When the band of the Ge-H stretch of GeH bonded to Ge and two Si (2 modes per cell) at the reacting site before the step H* + H* → H2(g) (at the two atoms of one dimer (Ge-H and Ge-H)) on 2×1 Si(001) surface (clean except at the reaction site) (2.4 nm² supercell) is calculated with DFT-PBEsol, the intensity-weighted band centre (harmonic) is 2014 cm-1.